Simulation summary

Calculations on an O atom (neighbours Ga at 1.87 Å (which has 5 O), Ga at 1.89 Å (5 O), In at 2.07 Å (5 O); 3.64 Å from the defect) at an O vacancy (charge +2; the missing O was bonded to 3 In; nearest metals In at 1.9 Å, In at 2.3 Å, In at 2.4 Å, In at 3.1 Å and Ga at 3.2 Å) in amorphous In-Ga-O with In:Ga = 1:1 (broadening = 1 eV, energy calibrated to expt. ZnO peak) with LAK with a full core hole on r²SCAN geometries (remark: such values missed their lab check; a learned potential made the glass) yield a photon energy at which the O K-edge absorption cross section first reaches 0.25 Mb of 532.02 eV, a normalized first moment of the O K-edge XAS spectrum over 528–548 eV of 538.95 eV, an O K-edge NEXAFS peak position (1st of 2) of 534.2 eV and an O K-edge XAS peak position (peak 2 of 2) of 541.2 eV.